Hf5Ge3O16 (P31) / HSE06 / energy of formation: -2.86 eV per atom